According to DFT (PBEsol), Zn<sub>2</sub>Cd<sub>2</sub>Se<sub>3</sub>Te (P3m1, No. 156) has an enthalpy of formation of -0.53 eV/atom.
At the DFT (LDA) level, cubic Y<sub>2</sub>O<sub>3</sub> (remark: doubtful: it includes the strain energy of another functional's geometry) shows an enthalpy of formation of -3.98 eV/atom. Experiment gives it a formation enthalpy of -1905.3 kJ/mol (298 K).
According to WC, barium hafnium lead oxide (Ba<sub>3</sub>HfPb<sub>2</sub>O<sub>9</sub>) (P4/mmm, No. 123) (remark: doubtful: it includes the strain energy of another functional's geometry) has an enthalpy of formation of -2.30 eV/atom.
At the rVV10 level, Ga<sub>4</sub>S<sub>3</sub>Te<sub>3</sub> (C2/m, No. 12) shows an enthalpy of formation of -0.32 eV/atom.
At the DFT (PBEsol) level, TaVS5 (I4mm) shows an enthalpy of formation of -0.43 eV/atom.
At the DFT (PBEsol) level, rhombohedral Cs3RbLi2In2Br12 (R3m) shows an enthalpy of formation of -1.54 eV/atom.
According to DFT (PBE), PdCuCo<sub>4</sub> intermetallic (P4/mmm, No. 123) has an enthalpy of formation of 0.73 eV/atom.
At the revPBE level, NaLaHf2O6 (P4/mmm) (remark: doubtful: it includes the strain energy of another functional's geometry) shows an enthalpy of formation of -3.02 eV/atom.
According to PET-OMat-S (machine-learned potential), SnPb<sub>2</sub>Sb<sub>2</sub>Te<sub>6</sub> (R3m, No. 160) (remark: doubtful: it includes the strain energy of another functional's geometry) has an enthalpy of formation of -0.21 eV/atom.
According to MACE-MPA-0 (machine-learned potential), La<sub>2</sub>PbSiO<sub>6</sub> (I4/m, No. 87) has an enthalpy of formation of -2.70 eV/atom.
At the rVV10 level, SnSi<sub>4</sub>C<sub>3</sub>Ge<sub>2</sub> (P3m1, No. 156) shows an enthalpy of formation of 0.13 eV/atom.
At the SevenNet-l3i5 (machine-learned potential) level, Sc<sub>4</sub>O<sub>4</sub>TeSe (Cmmm, No. 65) shows an enthalpy of formation of -2.80 eV/atom.
At the DFT (LDA) level, Al6P3As2Sb (Cm) (remark: doubtful: it includes the strain energy of another functional's geometry) shows an enthalpy of formation of -0.45 eV/atom.
According to DFT (PBEsol), Mg<sub>2</sub>Cl<sub>3</sub>Br (P-6m2, No. 187) has an enthalpy of formation of -1.63 eV/atom.
At the DFT (PBEsol) level, niobium tungsten vanadium oxide (Nb<sub>2</sub>WVO<sub>8</sub>) (Cmm2, No. 35) shows an enthalpy of formation of -2.45 eV/atom.
At the DFT (PBEsol) level, tantalum oxide (Ta<sub>6</sub>O<sub>13</sub>) (C2/m, No. 12) shows an enthalpy of formation of -2.81 eV/atom.
At the DFT (PBEsol) level, barium lithium selenide (BaLi<sub>2</sub>Se<sub>2</sub>) (I4/mmm, No. 139) shows an enthalpy of formation of -1.57 eV/atom.
According to PET-OMat-S (machine-learned potential), Fe<sub>3</sub>CoPt<sub>3</sub>Ni<sub>5</sub> intermetallic (Pmmm, No. 47) has an enthalpy of formation of -0.14 eV/atom.
According to DFT (PBEsol), hafnium ruthenium cobalt arsenide (Hf<sub>3</sub>Ru<sub>2</sub>CoAs<sub>3</sub>) (Amm2, No. 38) (remark: doubtful: it includes the strain energy of another functional's geometry) has an enthalpy of formation of -0.80 eV/atom.
According to LAK, scandium yttrium aluminum nitride (Sc<sub>2</sub>YAl<sub>3</sub>N<sub>6</sub>) (C2/m, No. 12) (remark: doubtful: it includes the strain energy of another functional's geometry) has an enthalpy of formation of -1.35 eV/atom.
According to DFT (r2SCAN), Zr2As3PS12 (Pm) has an enthalpy of formation of -0.64 eV/atom.
According to AM05, GeSnSbCl (Amm2) has an enthalpy of formation of -0.16 eV/atom.
At the DFT (LDA) level, hafnium zirconium oxide (HfZrO<sub>4</sub>) (P2<sub>1</sub>/c, No. 14) (remark: doubtful: it includes the strain energy of another functional's geometry) shows an enthalpy of formation of -3.80 eV/atom.
At the DFT (PBE) level, Sr2VNbO6 (P4/mmm) shows an enthalpy of formation of -2.81 eV/atom.